Calculated properties

amorphous In-Ga-Zn oxide (In:Ga:Zn = 4:2:3), O atom (bonded to 1 In, 1 Ga and 2 Zn; 3.32 Å from the defect) at an O vacancy (charge +2; the missing O was bonded to 1 In, 1 Ga and 1 Zn; nearest metals Zn at 2.0 Å, Ga at 2.5 Å, In at 2.5 Å, Zn at 3.2 Å and Ga at 3.6 Å); HSE06 on r²SCAN geometries (remark: such values missed their lab check; a learned potential made the glass); ¹⁷O C_Q 3.61 MHz
LaRu<sub>2</sub>Al<sub>2</sub>B [#123], r2SCAN structure; LAK + Boltzmann transport with a constant relaxation time (remark: the same calculation in r2SCAN missed its lab check on Hall coefficients for a constant mean free path); ordinary low-field Hall coefficient R<sub>H</sub> for B ∥ a at 295 K (negative for electrons) 8.11 ×10⁻¹⁰ m³/C; ordinary part of the weak-field Hall coefficient at 295 K for H//c (R<sub>H</sub> < 0 if electron-like) 2.24 ×10⁻¹⁰ m³/C; ordinary Hall effect (OHE) coefficient averaged over orientations at 295 K (weak field, negative for electrons) 6.16 ×10⁻¹⁰ m³/C